Calculated properties

At the PBE0-1/3 level, InGa3Te2S2 [No. 156] shows a calculated minimum direct band gap of 1.841 eV.
According to MACE-MPA-0 (machine-learned potential), paraelectric BaAl2O4 has a lowest zone-centre optic mode frequency (negative when imaginary) of 59.66 1/cm.
At the PET-MAD-S 1.6 (machine-learned potential) level, PbCd2S2Se [No. 36] shows an incompressibility of 44 GPa.
According to DFT (PBEsol), the Sr-Ag-Ga-Zn compound SrAg2GaZn [No. 44] has a volume per atom of 21.3 Å³ per atom.